Simulation summary

## Ga2AlN3 [P3m1], ordered P3m1 structure with 17% unlike-atom pairs
PBEsol results
formation energy: -0.92 eV atom⁻¹

## HfTa2C3 [P-3m1], under biaxial strain of -3.6% in the (0001) plane
AM05 results
density of electronic states g(E) within roughly 0.2 eV on either side of the Fermi level: 0.275 states/eV per atom
energy difference ΔE with respect to the unstrained lattice: 59.82 meV/atom
mean in-plane stress σ∥ (positive = tensile): -24.60 GPa

## VCrCl6, nanosheet, uniaxially strained in-plane by +1%, normal to a shortest lattice vector, remaining dimensions unchanged
HSE06 results
magnetization M: 0.62 μB per atom

## ordered W0.5Mo0.5O3 [P2_1/m]
rVV10 results
directionally averaged hole effective mass (harmonic mean): 1.767 mₑ
isotropic shear modulus μ (Hill approximation): 48.40 GPa
Young's modulus E in the Hill approximation: 116.2 GPa

## InFeO3 [Pm-3m], at the lattice parameters of LaFeO3
PBEsol results
magnetization M: 0.58 μB per atom

## CdZnAl4O8 [F-43m]
PBE0 results
calculated minimum direct band gap: 5.742 eV

## Fe2Co3Ni3 [R-3m]
EAM (force field) results
C44: 39.63 GPa

## Zr2Fe2AsI [R3m]
PBE results
formation energy: -0.32 eV atom⁻¹